Calculated properties

orthorhombic La2GaSi2 in Immm, No. 71 | r²SCAN | G-modulus: 39.0 GPa | E-modulus: 97.9 GPa | Poisson's ratio σ: 0.25 | calculated density: 5.65 g/cm³ | bulk modulus B: 62.6 GPa | Ranganathan–Ostoja-Starzewski anisotropy index: 0.70
orthorhombic Na6Fe2(CO3)4(SO4) in Fddd, No. 70 | r2SCAN+U | rate of change of the band gap with pressure: -13.0 meV/GPa | computed band gap volume deformation potential: 0.81 eV | computed logarithmic volume derivative of the minimum direct bandgap: 0.81 eV | logarithmic derivative of the magnetic moment with respect to volume: 0.01 | bulk modulus B: 62.1 GPa
monoclinic Ag5NiCl12 in C2/m, No. 12 | r2SCAN+U+rVV10 | magnetization: 0.028 T
tetragonal MnNiIrGa in I-4m2, No. 119 | r²SCAN | C11: 283 GPa | C12: 125 GPa | C13: 182 GPa | C33: 262 GPa | C44: 120 GPa | C66: 97.2 GPa
monoclinic SrBiMn2O6 in Cm, No. 8 | r2SCAN+U | magnitude of e²qQ/h at the Bi site: 224 MHz | highest zero-field quadrupole resonance frequency of the Bi nuclei: 37.1 MHz | V_zz(Mn): -0.45 ×10²¹ V/m² | η_Q(Mn): 0.90 | magnitude of e²qQ/h at the Mn site: 3.61 MHz | highest zero-field quadrupole resonance frequency of the Mn nuclei: 0.970 MHz
tetragonal BaRhIrGa2 in I-4m2, No. 119 | r²SCAN | unscreened Drude ħω_p: 2.46 eV | minimum unscreened plasma energy over polarizations: 2.27 eV | energy of the lowest-lying plasmon: 11.99 eV | −Re(ε)/Im(ε) at a wavelength of 633 nm: 0.11 | solar absorptance of an opaque sample: 44 % | T_lum (film thickness 10 nm): 29 %
hexagonal K6HgSe4 in P63mc, No. 186 | r2SCAN+rVV10 | electron eff. mass (ab plane): 0.31 m_0 | electron effective mass along the c axis: 0.37 m_0
monoclinic TaPd6Cu3 in P21/m, No. 11 | r²SCAN | computed energy band gap: 0.00 eV